DFT results

[r2SCAN+D3(BJ)-ATM] Sr₃Ti₂SnO₉ (P3̄m1): formation enthalpy = -3.2 eV/atom
[LDA] InAlS₃ (R3m), +2.25% (0001) biaxial strain, out-of-plane dimension fixed: E(ε) − E(0) = 9.860 meV/atom, mean biaxial stress (tension positive) = 3.298 GPa
[PET-MAD-S 1.6 (machine-learned potential)] BaAu2PbTe4 (I222), on the lattice of BaAu2GeTe4 (remark: doubtful: it relaxed to a cell whose proportions differ from the given one's by over 8%; without LO-TO splitting): highest-frequency Γ mode without LO–TO splitting = 178 cm-1
[N12] GaAl₃AsSb₃ (Amm2): arithmetic mean of the Voigt and Reuss shear moduli = 32.25 GPa, aggregate Young's modulus Y (VRH) = 81.30 GPa, Poisson's ratio from the Hill-averaged bulk and shear moduli = 0.261, empirical-model Hv = 4.870 GPa, longitudinal sound velocity vl (polycrystalline) = 4.689 km s⁻¹, transverse acoustic velocity vT in polycrystalline form = 2.668 km s⁻¹